- 3C-SiC (space group F-43m), Na on C's site, charge +3, Na relaxed off the site: GGA-PBEsol (remark: from a small supercell, whose images affect the defect strongly) d(Na–Si) for the 3 closest Si neighboring Na or its starting site 2.35 Å, d(Na–C) for the 2 closest C neighboring Na or its starting site 2.40 Å, d(Na–C) for the 3rd closest C neighboring Na or its starting site 2.42 Å, 4th shortest Na···Si contact distance among Si atoms adjacent to Na or to its initial position 2.87 Å
- c-Si, interstitial sodium, q = +1: r²SCAN distance between Na and its 4 nearest Si neighbours 2.50 Å, Na–Si stretching force constant for the 4 nearest Si neighbors 4.8 eV/Å², 5th to 10th shortest Na–Si interatomic distance 2.78 Å, bond-stretching force constant k between Na and its 5th through 10th closest Si atoms 2.1 eV/Å²